DFT results

compound  symmetry  system  theory  defect formation enthalpy ΔHf [eV]
MnPd₅Bi  P4/mmm  neutral v_Pd (10-fold site), vs. pure elements, 28 atoms/cell  r2SCAN  1.16